orthorhombic Fe1 Ga1 Nb1 (Imma, #74); DFT-r2SCAN; resistivity times mean free path along worst axis: 16.1 ×10⁻¹⁶ Ω m²; spin polarisation of current: 13 %
BaAg4Al9 (I4/mcm); DFT-r2SCAN; formation energy: -0.14 eV/atom
UO3 (I41/amd); r²SCAN shifted to the HSE06 gap + spin-orbit coupling; refractive index at 589 nm (across c): 2.12; refractive index at 589 nm (along c): 2.11
hexagonal Cu1 Ga3 Nb2 (P63/mmc, #194); DFT-r2SCAN; shear modulus: 106 GPa; Young's modulus: 264 GPa; Poisson ratio: 0.24; density: 8.57 g/cm³; hydrostatic bulk modulus: 169 GPa; universal anisotropy index: 0.02
SrMg2Sn4 (C2/c); DFT-r2SCAN; theoretical band gap with spin-orbit coupling: 0.00 eV
Zr6Sn2C (Fm-3m); DFT-r2SCAN; unscreened plasma energy of free electrons: 1.59 eV; lowest plasmon: 16.84 eV; sunlight absorbed by an opaque piece: 47 %; daylight through a 10 nm film: 24 %; mean interband ε2 from 800 to 2500 nm: 44
orthorhombic Ag1 Se3 Tl1 U1 (Cmcm, #63); r²SCAN+rVV10; field gradient Vzz (Tl): 3.31 ×10²¹ V/m²; field gradient's asymmetry (Tl): 0.82; field gradient Vzz (Ag): -4.61 ×10²¹ V/m²; field gradient's asymmetry (Ag): 0.00
NiCoS4 (P21/c); DFT-r2SCAN; magnetisation: 0.13 T; spin polarisation at Fermi level: 100 %
monoclinic Al1 O6 Sc1 Y2 (P21/c, #14); DFT-r2SCAN; electrons per atom (filled shells, O 2p): 5.0; band centre from the valence band top (filled shells, O 2p): -1.83 eV
tetragonal F10 Hg1 Sr4 (I4/m, #87); DFT-r2SCAN; mean Bader basin volume (Sr): 16.3 Å³; mean Bader basin volume (Hg): 17.9 Å³; mean Bader basin volume (F): 15.1 Å³
monoclinic Au2 Cu1 F8 (P21/c, #14); DFT-r2SCAN; sizes of spin moments (with spin-orbit coupling, Cu): 0.77 μB; net spin moment (with spin-orbit coupling): 1.00 μB per formula unit
monoclinic As1 Br5 Sr4 (C2/m, #12); r²SCAN+rVV10; formation energy: -2.18 eV/atom
cubic In1 Pd2 Zn1 (Fm-3m, #225); DFT-r2SCAN; mean Bader charge (Pd): -0.57 e; mean Bader charge (Zn): 0.44 e; mean Bader charge (In): 0.69 e
rhombohedral Co1 Gd2 Mg1 O6 (R-3, #148); r²SCAN+U; nearest neighbours (Co–O): 1.87 Å; nearest neighbours (Mg–O): 2.02 Å; nearest neighbours (Gd–O): 2.28 Å
tetragonal Fe1 Rh14 V1 (P4/mmm, #123); DFT-r2SCAN; field gradient Vzz (V): -1.08 ×10²¹ V/m²; field gradient's asymmetry (V): 0.00; quadrupole coupling size (V): 1.35 MHz; highest NQR line (V): 0.290 MHz; field gradient Vzz (Fe): -0.50 ×10²¹ V/m²; field gradient's asymmetry (Fe): 0.00
tetragonal Bi1 La4 Se3 (I4/mmm, #139); r²SCAN+rVV10; mean Bader charge (La): 1.55 e; mean Bader charge (Bi): -1.67 e; mean Bader charge (Se): -1.51 e
orthorhombic C2 Hf1 Nb2 (Immm, #71); DFT-r2SCAN; resistivity times mean free path along worst axis: 43.1 ×10⁻¹⁶ Ω m²
orthorhombic B1 Mg2 O5 V1 (Pbam, #55); r²SCAN+U; gap slope with pressure: -1.6 meV/GPa; theoretical gap slope with log volume: 0.27 eV; theoretical least direct gap slope with log volume: 0.71 eV; log moment slope with log volume: 0.13; hydrostatic bulk modulus: 170 GPa
La10Ge3Bi3 (P-62m); DFT-r2SCAN; site moments (Ge): -0.09 μB; site moments (Bi): -0.03 μB
monoclinic Fe2 P3 S1 (Pm, #6); DFT-r2SCAN; formation energy: -0.42 eV/atom
monoclinic Co1 F4 K2 (C2/m, #12); r²SCAN+U; electron density of states mass: 39 m_e; effective density of conduction states at 300 K: 6.1e+21 per cm³; distance to the next conduction band of its spin: 0.70 eV; hole mass: 24 m_e; hole density of states mass: 14 m_e; effective density of valence states at 300 K: 1.4e+21 per cm³
C6H2F4 (C2/c); r²SCAN+rVV10; formation energy: -0.65 eV/atom
rhombohedral Al1 As1 Se1 Zn1 (R3m, #160); GW (G0W0 from r²SCAN); theoretical band gap: 2.76 eV
triclinic In5 Zn3 (P-1, #2); DFT-r2SCAN; electrons per atom (filled shells, Zn 3d): 10; band centre from the Fermi level (filled shells, Zn 3d): -7.73 eV; electrons per atom (filled shells, In 5s): 1.4; band centre from the Fermi level (filled shells, In 5s): -5.06 eV; electrons per atom (filled shells, In 5p): 2.2; band centre from the Fermi level (filled shells, In 5p): -3.34 eV
LiBe2AlTe4 (I-42m); r²SCAN + spin-orbit coupling; valence split off energy: 0.87 eV; valence spin splitting: 0.00 meV; conduction spin splitting: 0.00 meV; conduction spin splitting coefficient α: 0.12 eV Å
tetragonal Mo1 N1 Ta1 (P4/nmm, #129); DFT-r2SCAN; unscreened plasma energy of free electrons: 5.53 eV; least unscreened plasma energy over polarisations: 2.05 eV; sunlight absorbed by an opaque piece: 43 %; daylight through a 10 nm film: 24 %; width of hyperbolic range: 0.44 eV; mean interband ε2 from 800 to 2500 nm: 17
cubic Al1 Pt1 Tc1 Ti1 (F-43m, #216); r²SCAN + spin-orbit coupling; valence split off energy: 0.16 eV; valence spin splitting: 46 meV; conduction spin splitting: 0.00 meV
Ba2(OH)2IBr (P3m1); DFT-r2SCAN; electron mass (in the ab plane): 0.43 m_e; electron mass (along c): 0.40 m_e
tetragonal Al2 Ge1 La1 Pd1 (I4mm, #107); DFT-r2SCAN; bulk modulus: 95 GPa
monoclinic Br2 Cl4 Pu1 Rb2 (C2/m, #12); r²SCAN+rVV10; distance to the next valence band of its spin: 0.24 eV
tetragonal Ga2 Mg9 Zn1 (P4/mmm, #123); DFT-r2SCAN; interband ε2 (3 eV): 6.8; interband ε2 (5 eV): 1.1
triclinic Ba1 O18 V13 (P1, #1); DFT-HSE06; theoretical least direct gap: 1.56 eV